Formula & Symmetry & System & Functional & Remark & Result \\
\hline
Tb2Ni2Sn & P4/mbm, tetragonal & - & HSE06 & - & DOS within ~0.2 eV of EF 0.441 states/eV per atom; spin polarization ratio near the Fermi energy 25.16 %; maximum spin magnetic moment on a single atom 6.071 Bohr magnetons \\
Sc5Ru4Pt & P4/mmm, tetragonal & (101)-oriented surface, 6.2 Å thick layer & HSEsol & - & DOS within ~0.2 eV of EF 0.354 states/eV per atom \\
Ni3Bi2Te2 & C2/m, monoclinic & - & LDA & - & DOS within ~0.2 eV of EF 0.614 states/eV per atom \\
Mg3VRh4 & P4/mmm, tetragonal & (110)-oriented surface, 10.8 Å thick layer & SCAN+rVV10 & - & DOS within ~0.2 eV of EF 0.535 states/eV per atom; spin polarization ratio near the Fermi energy -1.76 %; maximum spin magnetic moment on a single atom 1.461 Bohr magnetons \\
LaSc5Al4 & P4/mmm, tetragonal & (110)-oriented surface, 9.5 Å thick layer & r2SCAN+SOC & - & DOS within ~0.2 eV of EF 0.809 states/eV per atom \\
MgZrCo2 & Fm-3m, cubic & (110)-oriented surface, 4.3 Å thick layer & r2SCAN & - & DOS within ~0.2 eV of EF 0.928 states/eV per atom \\
Ag2CuSn & Pmmn & (100) surface, 4.6 Å film & r2SCAN & doubtful & DOS within ~0.2 eV of EF 0.482 states/eV per atom \\
CeAl2Ge2 & P-3m1 & (11-20) surface, 8.5 Å film & r2SCAN & - & DOS within ~0.2 eV of EF 0.652 states/eV per atom; maximum spin magnetic moment on a single atom 1.136 Bohr magnetons \\
Mn3Cu4Ge2 & P-62m, hexagonal & (10-10)-oriented surface, 6.0 Å thick layer & r2SCAN+rVV10 & - & DOS within ~0.2 eV of EF 0.455 states/eV per atom; spin polarization ratio near the Fermi energy -22.93 %; maximum spin magnetic moment on a single atom 4.058 Bohr magnetons \\
LaAuSTe & R-3m, rhombohedral & free-standing 2D crystal, 1-layer-thick film & LDA (VWN) & - & DOS within ~0.2 eV of EF 0.036 states/eV per atom \\
Sc3Rh2 & P-3m1 & (0001) surface, 11.0 Å film & r2SCAN & doubtful & DOS within ~0.2 eV of EF 0.790 states/eV per atom \\
AlB2-type BaGa2 & - & (11-20)-oriented surface, 8.7 Å thick layer & vdW-DF-cx & doubtful & DOS within ~0.2 eV of EF 0.624 states/eV per atom \\
V2MoAu & P4/nmm & (101) surface, 9.0 Å film & r2SCAN & - & DOS within ~0.2 eV of EF 0.985 states/eV per atom \\
Ca2Mg3Y & P4/mmm & (110) surface, 5.4 Å film & r2SCAN & doubtful & DOS within ~0.2 eV of EF 0.929 states/eV per atom \\
MnAu2Ag6 & C2/m, monoclinic & (100)-oriented surface, 11.7 Å thick layer & r2SCAN & - & DOS within ~0.2 eV of EF 0.318 states/eV per atom; spin polarization ratio near the Fermi energy -7.74 %; maximum spin magnetic moment on a single atom 4.389 Bohr magnetons \\
Zr3Zn4In2 & C2/m, monoclinic & (010)-oriented surface, 6.6 Å thick layer & r2SCAN & - & DOS within ~0.2 eV of EF 0.896 states/eV per atom \\
BaPt2Ga2 & P4/nmm & - & LDA & - & DOS within ~0.2 eV of EF 0.538 states/eV per atom \\
La6InSn2 & P-62m, hexagonal & (10-10)-oriented surface, 22.6 Å thick layer & r2SCAN & - & DOS within ~0.2 eV of EF 1.312 states/eV per atom \\
Mn2IrSi & F-43m, cubic & (110)-oriented surface, 4.1 Å thick layer & PBEsol & - & DOS within ~0.2 eV of EF 0.727 states/eV per atom; spin polarization ratio near the Fermi energy -48.38 %; maximum spin magnetic moment on a single atom 3.817 Bohr magnetons \\
AgCu2Al & P4mm, tetragonal & - & GAM & - & DOS within ~0.2 eV of EF 0.267 states/eV per atom; Fermi velocity averaged over the Fermi surface 10.54 10⁵ m/s \\
WAl & - & (001) film, about 12 Å thick ({100} on the underlying cubic axes), with Pt for the outermost Al & optB86b-vdW & - & DOS within ~0.2 eV of EF 0.687 states/eV per atom \\
ordered Hf0.8Ti0.2N & I4/m, tetragonal & (100)-oriented surface, 3.5 Å thick layer & r2SCAN & - & DOS within ~0.2 eV of EF 0.473 states/eV per atom \\
LaCo2AsN & Cmcm, orthorhombic & (100)-oriented surface, 3.7 Å thick layer & HSE06 & - & DOS within ~0.2 eV of EF 0.205 states/eV per atom; spin polarization ratio near the Fermi energy 22.15 %; maximum spin magnetic moment on a single atom 1.926 Bohr magnetons \\
TaCu & P4/nmm, tetragonal & - & HSE03 & - & DOS within ~0.2 eV of EF 0.648 states/eV per atom; Fermi velocity averaged over the Fermi surface 5.299 10⁵ m/s \\
Fe2Co & P-3m1 & - & HSE06 & - & DOS within ~0.2 eV of EF 0.248 states/eV per atom; spin polarization ratio near the Fermi energy -22.87 %; maximum spin magnetic moment on a single atom 3.083 Bohr magnetons \\
Ti2NbCo3 & Imma, orthorhombic & (001)-oriented surface, 5.9 Å thick layer & r2SCAN & - & DOS within ~0.2 eV of EF 0.946 states/eV per atom \\
Hf3GaN & Cmcm, orthorhombic & (110)-oriented surface, 12.7 Å thick layer & HISS & - & DOS within ~0.2 eV of EF 0.446 states/eV per atom \\
Ca2Cu3Ga & P6_3/mmc, hexagonal & (10-10)-oriented surface, 13.8 Å thick layer & HISS & - & DOS within ~0.2 eV of EF 0.342 states/eV per atom \\
RuIr & Pmma, orthorhombic & (001)-oriented surface, 14.1 Å thick layer & r2SCAN & - & DOS within ~0.2 eV of EF 0.998 states/eV per atom \\
BaSr2Zn4 & Immm, orthorhombic & (100)-oriented surface, 4.4 Å thick layer & HSE06 & - & DOS within ~0.2 eV of EF 0.843 states/eV per atom \\
Ti3MoC3 & Cmcm, orthorhombic & (001)-oriented surface, 4.3 Å thick layer & r2SCAN & doubtful & DOS within ~0.2 eV of EF 0.168 states/eV per atom \\
ordered Mg0.2Zn0.8Sc & P4/mmm, tetragonal & (101)-oriented surface, 9.7 Å thick layer & HSE06 & - & DOS within ~0.2 eV of EF 0.636 states/eV per atom \\